First-principles data

Ag$_2$SeF$_6$ in P4$_2$/mnm, #136 by r²SCAN shifted to the HSE06 gap => refractive index in the long-wavelength limit 1.77, electronic part of the relative permittivity (ε$_{el}$) 3.14, refractive index at a wavelength of 589 nm 1.82, long-wavelength birefringence 0.012, Δn(589 nm) 0.009, Abbe number V$_d$ 21
La$_6$CO$_3$N$_2$ in C2/m, #12 by DFT-r2SCAN => Im ε$_{inter}$ at ħω = 3 eV 2.6, Im ε$_{inter}$ at ħω = 5 eV 3.3
Cr$_3$Pt$_{12}$In in P4/mmm, #123 by DFT-r2SCAN => magnitude of the Cr spin magnetic moment with spin-orbit coupling 3.12 μ_B
Zr3RhIrIn3 in P-6 by DFT-r2SCAN => ω$_p$ 3.47 eV, Fermi-surface rms average of v$_F$ 5.23 ×10⁵ m/s, figure of merit ρ$_{0λ}$ 22.2 ×10⁻¹⁶ Ω m², smallest principal plasma frequency 2.38 eV, ω$_p$,max 4.98 eV, electrical resistivity times electron mean free path (ρ·λ) for transport along the best axis 11.8 ×10⁻¹⁶ Ω m²
Sc2Cu5Al5 in Pmmm by DFT-r2SCAN => Sc 3d PDOS per atom integrated over occupied states 1.8, E$_F$-referenced center of mass of the occupied Sc 3d partial DOS -1.84 eV, Cu 3d PDOS per atom integrated over occupied states 9.7, E$_F$-referenced center of mass of the occupied Cu 3d partial DOS -3.79 eV, Al 3p PDOS per atom integrated over occupied states 2.7, E$_F$-referenced center of mass of the occupied Al 3p partial DOS -3.61 eV
Sr2Pd6CuGe in C2/m by DFT-r2SCAN => V/N 20.3 Å^3/atom
Sr$_2$Pt$_5$Si$_3$ in Ibam, #72 by DFT-r2SCAN => CIELAB lightness L* 80, CIELAB a* 1, colour coordinate b* 10, CIELAB chroma C* 10
La$_4$ZnTe$_3$ in Cmmm, #65 by r²SCAN+rVV10 => CIELAB lightness L* 55, CIELAB a* 16, colour coordinate b* 1, CIELAB chroma C* 16
BaMgZn2Al2 in P-3m1 by DFT-r2SCAN => V/N 22.9 Å^3/atom
Ba$_2$HfTe$_4$ in P2$_1$/m, #11 by r²SCAN+rVV10 => shortest Hf–Te bond length 2.70 Å, shortest Ba–Te bond length 3.47 Å
La$_2$PtCu$_3$Al$_4$ in P$\bar{4}$m2, #115 by DFT-r2SCAN => Im ε$_{inter}$ at ħω = 3 eV 7.6, Im ε$_{inter}$ at ħω = 5 eV 8.6
CaAl4Si2O10(OH)2 in Cc by DFT-r2SCAN => Al 3p PDOS per atom integrated over occupied states 0.7, centroid of the occupied Al 3p PDOS (E$_{VBM}$ = 0) -3.81 eV, H 1s PDOS per atom integrated over occupied states 0.3, centroid of the occupied H 1s PDOS (E$_{VBM}$ = 0) -5.54 eV, Si 3p PDOS per atom integrated over occupied states 0.9, centroid of the occupied Si 3p PDOS (E$_{VBM}$ = 0) -4.69 eV
La$_2$Ga$_3$Si$_2$ in C2/m, #12 by DFT-r2SCAN => V/N 21.9 Å^3/atom
BaMgCuGe$_2$ in I$\bar{4}$m2, #119 by DFT-r2SCAN => Ge 4p PDOS per atom integrated over occupied states 3.7, E$_F$-referenced center of mass of the occupied Ge 4p partial DOS -2.22 eV
Cs$_2$K$_3$NpO$_6$ in C2/m, #12 by DFT-r2SCAN => Np 5f PDOS per atom integrated over occupied states 3.5, centroid of the occupied Np 5f PDOS (E$_{VBM}$ = 0) -1.60 eV, O 2p PDOS per atom integrated over occupied states 4.8, centroid of the occupied O 2p PDOS (E$_{VBM}$ = 0) -1.42 eV
KAgBr$_6$ in P$\bar{1}$, #2 by r²SCAN+rVV10 => hole mass m$_h$ at 3 degrees from [110] 0.59 m_e, hole mass m$_h$ at 22 degrees from [1$\bar{1}$0] 1.2 m_e